A neutral O vacancy (site 2 of 4) in BaSrTi2O6 [P4mm] (30-atom cell, from the pure elements) was studied in PBEsol, where its formation enthalpy equals 5.29 eV. Within PBEsol, a neutral lutetium vacancy defect in CsLuS2 [#194] (32 atoms per supercell, pure elements as reference) (remark: doubtful) is found to have a formation enthalpy of 9.73 eV.